According to DFT (r2SCAN), orthorhombic AlZr2Se (Cmcm) has a plasma frequency of 3.35 eV, a rms Fermi velocity of 4.52 ×10⁵ m/s, a resistivity times mean free path of 21.7 ×10⁻¹⁶ Ω m², a lowest plasma frequency of 1.26 eV, a highest plasma frequency of 4.14 eV and a resistivity times mean free path along best axis of 14.3 ×10⁻¹⁶ Ω m².